Relaxed structures from a DFT study of C on Ge's site next to In on Ge's site in Ge (Fd-3m); at the measured lattice

They can include metastable forms, forms that only their symmetry keeps from distorting, and reference structures, such as a clean host or a free molecule. Many lattices were held, and may come from another functional. Learned potentials proposed many of the starting structures, and made any amorphous part.

A supercell with the defect (1 C, 214 Ge and 1 In atoms, charge -1), relaxed in r2SCAN:
216
Lattice="-16.9712 0.0001 0 -0.0001 16.9732 0 0 0 -16.9735" pbc="T T T"
Ge -1.953 9.362 -16.511
In -16.481 11.805 -16.483
Ge -16.268 0.696 -16.267
Ge -10.606 0.708 -16.271
Ge -4.963 0.718 -16.267
Ge -13.441 3.538 -16.267
Ge -7.766 3.549 -16.271
Ge -2.119 3.54 -16.269
Ge -16.262 6.372 -16.263
Ge -10.596 6.352 -16.267
Ge -4.917 6.398 -16.276
Ge -7.775 9.196 -16.269
Ge -10.618 12.018 -16.267
Ge -4.943 12.025 -16.263
Ge -13.457 14.83 -16.281
Ge -7.777 14.847 -16.267
Ge -13.425 9.176 -16.236
Ge -2.14 14.862 -16.237
Ge -12.02 2.123 -14.855
Ge -6.366 2.135 -14.855
Ge -0.706 2.121 -14.857
Ge -9.179 4.948 -14.855
Ge -14.848 4.955 -14.852
Ge -3.526 4.966 -14.859
Ge -12.002 7.76 -14.858
Ge -6.349 7.789 -14.859
Ge -0.689 7.872 -14.936
Ge -14.857 10.573 -14.866
Ge -9.193 10.61 -14.857
Ge -3.443 10.626 -14.936
Ge -12.036 13.433 -14.856
Ge -6.36 13.439 -14.853
Ge -0.742 13.43 -14.866
Ge -14.854 16.251 -14.856
Ge -9.191 16.267 -14.855
Ge -3.555 16.285 -14.858
Ge -2.107 6.426 -13.496
Ge -4.889 9.208 -13.496
Ge -13.458 12.003 -13.458
Ge -16.284 14.829 -13.458
Ge -13.443 0.701 -13.443
Ge -7.778 0.71 -13.438
Ge -2.122 0.704 -13.439
Ge -16.266 3.539 -13.441
Ge -10.605 3.537 -13.438
Ge -4.942 3.546 -13.442
Ge -13.433 6.365 -13.434
Ge -7.769 6.373 -13.442
Ge -16.236 9.181 -13.429
Ge -10.61 9.193 -13.439
Ge -7.775 12.021 -13.441
Ge -2.134 12.051 -13.429
Ge -10.613 14.844 -13.443
Ge -4.95 14.853 -13.434
Ge -0.707 4.985 -12.056
Ge -6.33 10.608 -12.056
Ge -14.852 2.124 -12.023
Ge -9.192 2.123 -12.023
Ge -3.53 2.126 -12.028
Ge -12.019 4.951 -12.023
Ge -6.359 4.956 -12.027
Ge -14.856 7.762 -12.008
Ge -9.188 7.785 -12.028
Ge -3.524 7.791 -12.039
Ge -12.028 10.616 -12.032
Ge -0.703 10.612 -12.046
Ge -14.853 13.434 -12.04
Ge -9.191 13.435 -12.023
Ge -3.553 13.431 -12.008
Ge -12.023 16.265 -12.026
Ge -6.363 16.268 -12.023
Ge -0.7 16.259 -12.032
Ge -16.27 0.708 -10.606
Ge -10.609 0.706 -10.608
Ge -4.946 0.707 -10.608
Ge -13.437 3.537 -10.604
Ge -7.777 3.538 -10.61
Ge -2.117 3.55 -10.624
Ge -16.264 6.354 -10.596
Ge -10.607 6.369 -10.608
Ge -4.942 6.373 -10.619
Ge -13.439 9.193 -10.612
Ge -7.764 9.199 -10.624
Ge -2.112 9.203 -10.62
Ge -16.267 12.02 -10.617
Ge -10.606 12.016 -10.605
Ge -4.961 12.023 -10.596
Ge -13.443 14.844 -10.613
Ge -7.778 14.85 -10.604
Ge -2.122 14.848 -10.612
Ge -12.021 2.122 -9.194
Ge -6.362 2.122 -9.196
Ge -0.707 2.131 -9.187
Ge -14.852 4.948 -9.183
Ge -9.193 4.953 -9.196
Ge -3.531 4.954 -9.202
Ge -12.024 7.785 -9.192
Ge -6.36 7.784 -9.202
Ge -0.707 7.785 -9.198
Ge -14.853 10.61 -9.197
Ge -9.183 10.608 -9.187
Ge -3.53 10.609 -9.198
Ge -12.021 13.435 -9.194
Ge -6.366 13.435 -9.183
Ge -0.706 13.434 -9.197
Ge -14.852 16.267 -9.194
Ge -9.192 16.266 -9.194
Ge -3.53 16.263 -9.193
Ge -13.438 0.709 -7.777
Ge -7.777 0.705 -7.777
Ge -2.118 0.692 -7.766
Ge -16.269 3.548 -7.765
Ge -10.609 3.537 -7.777
Ge -4.947 3.534 -7.782
Ge -13.441 6.372 -7.769
Ge -7.781 6.368 -7.782
Ge -2.121 6.366 -7.783
Ge -16.269 9.197 -7.775
Ge -10.623 9.197 -7.766
Ge -4.949 9.194 -7.783
Ge -13.441 12.02 -7.775
Ge -7.766 12.018 -7.765
Ge -2.118 12.018 -7.775
Ge -16.267 14.847 -7.775
Ge -10.605 14.849 -7.777
Ge -4.943 14.846 -7.77
Ge -14.852 2.133 -6.367
Ge -9.194 2.121 -6.364
Ge -3.532 2.116 -6.363
Ge -6.366 4.948 -6.369
Ge -12.024 4.955 -6.362
Ge -14.856 7.789 -6.353
Ge -9.198 7.783 -6.364
Ge -3.541 7.774 -6.376
Ge -0.708 10.608 -6.353
Ge -14.85 13.437 -6.362
Ge -9.181 13.434 -6.367
Ge -3.526 13.431 -6.353
Ge -12.021 16.266 -6.364
Ge -6.36 16.263 -6.362
Ge -0.708 4.972 -6.346
Ge -12.051 10.606 -6.335
Ge -6.343 10.608 -6.346
Ge -0.709 16.236 -6.335
Ge -16.265 0.718 -4.96
Ge -4.954 6.361 -4.955
Ge -2.135 9.181 -4.955
Ge -10.597 12.021 -4.96
Ge -10.608 0.706 -4.944
Ge -4.943 0.696 -4.942
Ge -13.442 3.545 -4.941
Ge -7.782 3.533 -4.947
Ge -2.122 3.533 -4.949
Ge -16.273 6.398 -4.917
Ge -10.618 6.372 -4.942
Ge -13.493 9.204 -4.89
Ge -7.781 9.193 -4.949
Ge -16.262 12.024 -4.939
Ge -4.918 12.014 -4.917
Ge -7.77 14.845 -4.941
Ge -2.112 14.794 -4.891
Ge -13.435 14.852 -4.948
Ge -12.006 13.43 -3.553
Ge -14.857 16.282 -3.554
Ge -12.026 2.124 -3.531
Ge -6.362 2.115 -3.533
Ge -0.708 2.121 -3.533
Ge -3.542 4.943 -3.543
Ge -14.856 4.965 -3.528
Ge -9.199 4.953 -3.533
Ge -12.034 7.789 -3.527
Ge -6.372 7.773 -3.543
Ge -0.721 7.821 -3.496
Ge -9.194 10.607 -3.533
Ge -3.494 10.595 -3.496
Ge -6.35 13.431 -3.528
Ge -9.191 16.261 -3.531
Ge -3.526 16.253 -3.527
Ge -14.929 10.62 -3.448
Ge -0.696 13.358 -3.448
Ge -13.441 0.701 -2.12
Ge -7.766 0.69 -2.116
Ge -2.114 0.696 -2.112
Ge -16.269 3.539 -2.117
Ge -10.624 3.549 -2.116
Ge -4.95 3.533 -2.121
Ge -13.495 6.426 -2.108
Ge -7.782 6.365 -2.121
Ge -2.135 6.361 -2.133
Ge -10.618 9.202 -2.112
Ge -4.954 9.18 -2.133
Ge -13.428 12.048 -2.134
Ge -7.776 12.018 -2.117
Ge -10.613 14.846 -2.12
Ge -4.889 14.792 -2.109
Ge -16.239 14.859 -2.134
Ge -16.51 9.358 -1.957
Ge -1.957 11.777 -1.957
C -0.819 10.496 -0.827
Ge -14.854 2.12 -0.706
Ge -9.185 2.13 -0.709
Ge -3.531 2.121 -0.709
Ge -12.053 4.983 -0.71
Ge -6.344 4.971 -0.709
Ge -0.709 4.964 -0.71
Ge -9.194 7.784 -0.709
Ge -3.493 7.823 -0.72
Ge -14.932 7.871 -0.692
Ge -12.042 10.611 -0.705
Ge -6.351 10.607 -0.71
Ge -14.857 13.43 -0.741
Ge -9.195 13.433 -0.706
Ge -3.444 13.355 -0.692
Ge -6.332 16.234 -0.71
Ge -0.705 16.245 -0.705
Ge -12.03 16.258 -0.7
